| formula | case | functional | remark | carbon 1s core-level binding-energy shift relative to carbon bonded to H, 2 carbon and Zr in gaseous cyclopentadienyltris(dimethylamino)zirconium [eV] | initial-state part of the C 1s shift (relative to C bonded to H, 2 C and Zr in gaseous ZrCp(NMe2)3) [eV] | final-state (screening) part of the C 1s shift (relative to C bonded to H, 2 C and Zr in gaseous ZrCp(NMe2)3) [eV] |
|---|---|---|---|---|---|---|
| OH-terminated α-cristobalite SiO$_{2}$(101) bearing 4.9 single Si–OH groups per square nanometer | C atom (in C9H17N2O3Zr; bonded to H, O and 2 C; one of 2 alike) of the adsorbed product of the step O-Zr(C5H5)(NMe2)2* + O3 → O-Zr(NMe2)2(C5H5O3)* (earlier: ZrCp(NMe2)3 binds at O-H and loses NMe2 as HNMe2), coverage 0.61 per nm² | r2SCAN ΔSCF on r2SCAN+rVV10 geometries | not checked against measurements; the product may have lower forms | 2.57 | 2.86 | -0.29 |